Simulation summary

We ran HSE06 on V_O near the a-SiO2/a-InGaZnO4 interface, model 2 (0.5 Å into the amorphous SiO2 from interface 2, total charge +1, reaction: H in the O vacancy → the vacancy + H on a nearby anion) (remark: one path at one site in one model; the products have a lower arrangement; the end differs between HSE06 and r2SCAN; not checked against measurements) and found that its activation energy for the reverse reaction, Ea,r is 0.85 eV and its ΔE_rxn is 1.84 eV.

When the Si_3≡Si• defect near the interface of SiO2 on Si-strained Si0.75Ge0.25(001) (0.8 Å into the Si0.75Ge0.25 from interface 2, total charge +1, reaction: Si-H + H in a bond of the channel → bare Si + H2) is calculated with HSE06 (remark: one path at one site in one model; the H2 is bound to the site; this method missed its lab check), the activation energy for the reverse reaction, Ea,r is 0.38 eV.

When the etch step (*O)3Sn(OH) + HCl(g) → (*O)3SnCl + H2O(g) (HCl replacing OH; Sn in place of the reacting Si atom) on hydroxylated (101) face of α-cristobalite (SiO2) bearing 4.9 Q³ silanols per nm² (1.63 nm² surface cell) is calculated with HSE06-D3(BJ)//r2SCAN+rVV10 (remark: r2SCAN+rVV10 missed its lab check on barriers; a higher saddle may lie on the way; the saddle covers only a later part of the step; the saddle covers only part of the step), the reverse activation energy relative to the adsorbed products is 0.24 eV.

We ran HSE06-D3(BJ)//r2SCAN+rVV10 with a ωB97M-V cluster correction on the etch step (*Si)SiBr3 + HBr(g) → *SiH + SiBr4(g) (HBr breaking the last Si-Si back bond; once the site has reacted with 2 HBr) on Si(100)-(2×1):H with one H per dimer atom (1.18 nm² surface cell) (remark: r2SCAN+rVV10 missed its lab check on barriers; a lower path may exist; may include the relief of strain in an etched pit) and found that its reverse activation energy relative to the adsorbed products is 3.22 eV.

When the etch step (*Si)Si(OH)3 + H2O(g) → *SiH + Si(OH)4(g) (H2O breaking the last Si-Si back bond; once the site has reacted with 2 H2O) on Si0.5Ge0.5(100)-(2×1):H (one H per dimer atom) (at the Si initially coordinated to three O (1.63, 1.64, 1.65 Å) and one Si (2.36 Å), cleavage of its 2.36 Å bond, 1.22 nm² surface cell) is calculated with RPBE//r2SCAN+rVV10 (remark: r2SCAN+rVV10 missed its lab check on barriers; may include the relief of strain in an etched pit; one random arrangement of the alloy), the reverse activation energy relative to the adsorbed products is 2.68 eV.

When an O_3≡Si• defect near the SiO2/Si(001) interface (model 2) (2.6 Å into the amorphous SiO2 from interface 1, total charge 0, reaction: Si• + H2 → Si-H + H) is calculated with HSE06 (remark: one path at one site in one model; the products have a lower arrangement; this method missed its lab check), the activation energy for the reverse reaction, Ea,r is 0.26 eV.

When the etch step (*N)2(*NH)SiBr + H2O(g) → (*N)2SiBr(OH)···*NH2 (H2O adding across the Si-N back bond (to *NH)) on β-Si3N4(0001) with NH2 and NH coverages of 6.0 and 6.0 nm⁻² (1.50 nm² surface cell) is calculated with rev-vdW-DF2//r2SCAN+rVV10 (remark: r2SCAN+rVV10 missed its lab check on barriers; a lower path may exist; other bonds change too; the product isn't quite the equation's), the ΔE‡_rev is 2.53 eV.

When a C₃-back-bonded Si dangling bond near the polar-face interfaces of nitrided SiO2 with 4H-SiC (0.7 Å into the 4H-SiC from interface 1, the Si face, (0001), of 4H-SiC against nitrided SiO2, total charge 0, reaction: Si• + H2 → Si-H + H) is calculated with r2SCAN+rVV10 (remark: one path at one site in one model; the end was held apart, and is no minimum; a doubtful saddle; no saddle lies above both ends; the same calculation in HSE06 missed its lab check), the activation energy for the reverse reaction, Ea,r is 0.00 eV.